Calculations on gaseous AlCl3(thf)⁻ (doublet, in loosely held pieces, anion of: trichloro(tetrahydrofuran)aluminium) with ωB97X-D3(BJ) (remark: the ion is at best metastable) yield a shortest Al-Cl distance of 2.191 Å and a Al-O distance of 5.510 Å.
With ωB97X-D3(BJ), we obtain for gaseous AlCl2(OtBu) (name: (tert-butoxo)dichloroaluminium) a shortest Al-Cl distance (center to ligand) of 2.073 Å, a longest Al-Cl distance (center to ligand) of 2.083 Å, a Al-O distance of 1.664 Å, a Cl-Al-Cl angle of 118 degrees, a smallest Cl-Al-O angle of 119 degrees and a largest Cl-Al-O angle of 123 degrees.